formula, symmetry, functional, electron effective mass [m_0]
ScBN2, Cm, PW91, 1.04
GaAlSb2, Pmn21, r²SCAN+D4, 0.16